When interstitial H near the interface of nitrided SiO2 on 4H-SiC(11-20) (0.2 Å into the 4H-SiC from interface 1, bonded to 1 N at charge +1, bonded to 1 Si at charge -1) is calculated with HSE06 (remark: one site in one model; this method missed its lab check), the U_eff (q = 0) is -2.87 eV.

We ran HISS on interstitial N near the interface of SiO2 on Si3N4 (1.7 Å into the amorphous SiO2 from interface 1, bonded to 3 Si at charge +1, bonded to 2 Si at charge -3) (remark: one site in one model; includes a wider rearrangement of the stack; the defect moves or rebonds away from this site; not converged with the cell's size; its depth differs with its charge; the same calculation in HSE06 missed its lab check) and found that its U_eff (q = 0) is 1.23 eV, its U_eff (q = -1) is 0.76 eV and its U_eff (q = -2) is 0.14 eV.

We ran HISS on an O vacancy near the interface of Al2O3 on In0.5Ga0.5As(110) (4.2 Å into the amorphous Al2O3 from interface 2, the lower (110) face of In0.5Ga0.5As against Al2O3, at a site bonded to 3 Al) (remark: one site in one model; includes a wider rearrangement of the stack; a lower structure may be missing; the same calculation in HSE06 missed its lab check) and found that its U_eff (q = +1) is -0.74 eV.

When a Ge monovacancy in the vicinity of the Si₀.₇₅Ge₀.₂₅(110)/SiO₂ interface with Si₀.₇₅Ge₀.₂₅ epitaxially strained to Si (6.8 Å deep in Si₀.₇₅Ge₀.₂₅ from interface 1, site coordinated by 1 Ge and 3 Si) is calculated with HSE06 (remark: one site in one model; a nearby site is lower; a lower state of another sort isn't counted; not converged with the cell's size; this method missed its lab check), the U_eff (q = 0) is 0.80 eV.